Calculated properties

Calculations on HoNi4Au (F-43m) with DFT-r2SCAN yield an unscreened Drude plasma frequency ħω_p of 3.27 eV, a quasi-static Q_LSPR (−ε1/ε2) at 633 nm of 0.41, an absorptance averaged over the solar spectrum in the opaque limit of 36 %, a visible light transmittance of a 10 nm film of 22 % and a mean imaginary dielectric constant ε₂ due to interband transitions at wavelengths of 800 to 2500 nm of 48.

With DFT-r2SCAN, we obtain for Fe3RhPd2 (Cmmm) a mean atomic volume of 14 Å^3/atom.

With DFT-r2SCAN, we obtain for Sr₈Rh₂Pd (P1̄) a density of states at the Fermi level of 0.56 per eV per atom.

With DFT-r2SCAN, we obtain for TiV2C2 (R-3m) a calculated band-gap energy of 0.0 eV.

With DFT-r2SCAN, we obtain for AgMgF₃ (R3̄c) a main component Vzz of the EFG tensor at Ag of 3.58 ×10²¹ V/m², an electric field gradient asymmetry η at the silver nucleus of 0.00, a main component Vzz of the EFG tensor at Mg of 0.128 ×10²¹ V/m², an electric field gradient asymmetry η at the magnesium nucleus of 0.00, a Mg NQCC (absolute value) of 0.616 MHz and a highest-frequency Mg NQR line of 0.185 MHz.

Calculations on LaAgSn2 (Cmcm) with DFT-r2SCAN yield a real part of the dielectric function at 633 nm of 1.5 and an optical dielectric constant (imaginary part, 633 nm) of 20.

With r2SCAN+rVV10, we obtain for C₁₃H₉IN₂O₆ (P1̄) an E_hull of 330 meV per atom, an atomisation energy per atom of 5.10 eV/atom, a ρ of 2.12 g/cm³ and an E_form (SOC) of -0.278 eV/atom.

With DFT-r2SCAN, we obtain for SrGa2O4 (P21/c) a single-crystal elastic constant C11 of 116 GPa, a single-crystal elastic constant C12 of 50.1 GPa, a single-crystal elastic constant C13 of 57.0 GPa, a single-crystal elastic constant C22 of 139 GPa, a single-crystal elastic constant C23 of 63.2 GPa and a single-crystal elastic constant C33 of 162 GPa.